{"compound": "CuGeSiP3(0 1 0) slab", "space_group": "Cm", "system": "5.6 Å slab", "method": "HSE06", "theoretical band gap [eV]": 0.00}
{"compound": "La3Sn4Bi", "space_group": "I4/mcm", "system": "Ga_{Sn} defect, substitution level 1/16", "method": "HSE06", "substitution energy [eV]": -0.12}
{"compound": "CaNi3CuB", "space_group": "P6/mmm", "method": "r2SCAN", "density of states within about 0.4 eV of the Fermi level [states/eV per atom]": 0.361}
{"compound": "BiSbSe2Te", "space_group": "R3m", "system": "Ti substituting for Sb, 25% Ti", "method": "LAK", "net spin moment of the cell [μB]": 1, "largest spin moment on one atom [μB]": 0.871}
{"compound": "HfSSe", "space_group": "C2/c", "system": "sheet, 1 layer", "method": "HSE06+D3", "cleavage energy [J/m²]": 0.24}
{"compound": "In4GaAlN6", "space_group": "R3", "system": "Pb_{In} defect (site 2 of 2), substitution level 1/8", "method": "r2SCAN+rVV10", "net spin moment of the cell [μB]": 0.906, "largest spin moment on one atom [μB]": 0.197}
{"compound": "potassium silver carbonate", "space_group": "Pcca", "system": "Va_{C}^0 defect, supercell size: 24 atoms, reference: pure elements", "method": "WC", "remark": "doubtful: it includes the strain energy of another functional's geometry", "formation energy [eV]": 7.59}
{"compound": "Li2BaSrSb2(11-20) slab", "space_group": "P-3m1", "system": "9.7 Å slab", "method": "LDA", "remark": "doubtful: it includes the strain energy of another functional's geometry", "surface energy [J/m²]": 0.66}
{"compound": "CsNaPo(1 0 0) slab", "space_group": "P4/nmm", "system": "5.4 Å slab", "method": "HSEsol", "electron affinity [eV]": 1.37}
{"compound": "Au5CuSn6", "space_group": "P-31m", "system": "(11-20) surface, 3.7 Å film", "method": "MACE-MPA-0 (machine-learned potential)", "surface energy [J/m²]": 0.42}
{"compound": "Ti3IrPdIn3", "space_group": "P-6", "system": "Mo_{Ti} defect, substitution level 1/9", "method": "vdW-DF2", "remark": "doubtful: it includes the strain energy of another functional's geometry", "substitution energy [eV]": 1.47}
{"compound": "Ga5Al2Sb7", "space_group": "Cm", "system": "Sn substituting for Ga (site 5 of 5), 1 in 15", "method": "HSE06", "theoretical widest gap near the Fermi level [eV]": 0.611, "theoretical gap between filled and empty levels [eV]": 0.000}